Computed values

Within HSE06, W on Al's site in α-AlF3 [R-3c] (remark: the carriers may be the host's own; a charge may not be stable; a further charge may be stable) is found to have a most positive thermodynamically stable charge state of 3 e.
Bi replacing Zr (Bi_Zr) in monoclinic zirconium oxide was studied in DD-RSH-CAM (remark: this method missed its lab check), where its most positive thermodynamically stable charge state equals 1 e and its lowest stable charge state equals -1 e.
Within HSE06, Mn on Y's site in YAl3N4 [Cm] (an ordered alloy) (remark: this method missed its lab check) is found to have a most positive thermodynamically stable charge state of 2 e and a lowest stable charge state of -1 e.
Within DD-RSH-CAM, Re replacing Mo (Re_Mo) in 2H-molybdenum(IV) sulfide is found to have a most positive thermodynamically stable charge state of 1 e and a lowest stable charge state of 0.00 e.